paraguanajuatite (dibismuth triselenide), interstitial bismuth (Bi_i) diffusion, ion charge: 3, path: the easiest by r2SCAN+rVV10 on a learned potential's paths → migration barrier 1.07 eV
chalcopyrite ZnGeP2 [I-42d], Zn migration by the interstitial mechanism, charge: 2, path: the easiest by HSE06 on a learned potential's paths → migration barrier 0.40 eV
SiC, O migration by the vacancy mechanism, 4H, on C's site, paired with a vacancy of C, charge +2 by RPA+ on HSE06's orbitals (remark: this method missed its lab check) → migration energy barrier E_m within the (0 0 1) plane 4.18 eV
HfO2 [P21/c], Sc migration by the vacancy mechanism, monoclinic, on Hf's site, paired with a vacancy of Hf, charge -5 by r2SCAN meta-GGA (remark: The guest and the vacancy have formal charges of one sign, so they may repel, and be kept together only by the definition) → migration energy (E_m) parallel to [0 0 1] 2.37 eV, highest saddle-point energy for solute jumps 2.36 eV, upper-bound estimate of the (1 0 0) in-plane migration energy barrier 2.86 eV, upper bound for the barrier height of long-range 3-D migration 3.75 eV
wurtzite aluminium nitride, interstitial helium (He_i) diffusion, q=0 by r2SCAN meta-GGA (remark: this method missed its lab check) → energy barrier to migration along [0 0 1] 1.76 eV
diamond-cubic elemental silicon, silicon-vacancy-assisted migration of silicon-site sulfur, q=0 by CCSD(T) embedded in RPA+ (remark: By r2SCAN's final energies the form with 2 unpaired electrons is 0.03 eV lower, but its own barrier failed a test; By HSE06's final energies the form with 2 unpaired electrons is 0.12 eV lower, but its own barrier failed a test; HSE06's gap at that k-point is only 0.24 eV in one structure, and the RPA is unsure at small gaps; HSE06's own value at that k-point differs by 0.47 eV from that with the cell's usual sampling, so the defect's levels disperse or its state differs; The program warned of excitonic_instability and gap_may_close; this method missed its lab check) → E_m (3D) 1.78 eV
α-quartz germanium(IV) oxide, interstitial copper (Cu_i) diffusion, q=+1 by HSE06 hybrid DFT (remark: this method missed its lab check) → energy barrier to migration along [0 0 1] 0.15 eV
zinc blende aluminium arsenide, interstitial carbon (C_i) diffusion, q=0, unpaired electrons: 2 by HSE06 hybrid DFT (remark: The search reached its limit of time before it had tried every likely hop, so a lower path is likelier than usual; If the spin changes on the way, to 0 unpaired electrons, the barrier in r2SCAN could be as low as 0.93 eV; If the spin changes on the way, to 0 unpaired electrons, the barrier in HSE06 could be as low as 0.80 eV) → E_m (3D) 1.57 eV